First-principles data

[DD-r2SCAN + one-dimensional multiphonon theory with HSE06 coupling] diamond cubic Si (space group Fd-3m), Ge on Si's site next to S on Si's site, net spin 0 μB at charge +2 and 1 μB at charge +1 (remark: other routes probably dominate; such values missed their lab check badly, and real capture can be far faster): σ_p (direct multiphonon, 300 K, q = +1) = 4.5e-18 cm²
[HISS + one-dimensional multiphonon theory with HSE06 coupling] rutile tin dioxide (space group P4_2/mnm), Al_Sn, net spin moment: 1 μB for charge 0, 0 μB for charge -1 (remark: the carrier changes its orbital on the way; other routes probably dominate; such values missed their lab check badly, and real capture can be far faster): electron trapping cross-section at 300 K, direct multiphonon mechanism, trap charge 0 before capture = 2.7e-22 cm²
[HSE06 + one-dimensional multiphonon theory] bixbyite indium(III) oxide, Tc_In, In site, CN = 6 (O), d_avg = 2.19 Å, M = 2 μB (q = +2), 3 μB (q = +1), metastable at q = +1 (remark: other routes probably dominate; such values missed their lab check badly, and real capture can be far faster): electron trapping cross-section at 300 K, direct multiphonon mechanism, trap charge +2 before capture = 4.8e-18 cm², electron trapping cross-section at 150 K, direct multiphonon mechanism, trap charge +2 before capture = 1e-17 cm², electron trapping cross-section at 450 K, direct multiphonon mechanism, trap charge +2 before capture = 3e-18 cm², direct multiphonon rate coefficient for electron capture at T = 300 K into the defect with initial charge q = +2 = 1.2e-10 cm³/s, local Arrhenius activation energy of the electron-capture cross-section σ_n at about 300 K, trap charge +2 before capture = -0.03 eV
[DD-r2SCAN + one-dimensional multiphonon theory with HSE06 coupling] anatase titanium dioxide, vanadium-on-titanium substitution, net spin moment: 0 μB for charge +1, 1 μB for charge 0 (remark: the carrier changes its orbital on the way; the host also self-traps holes; such values missed their lab check badly, and real capture can be far faster): σ_p (direct multiphonon, 300 K, q = 0) = 1.9e-21 cm²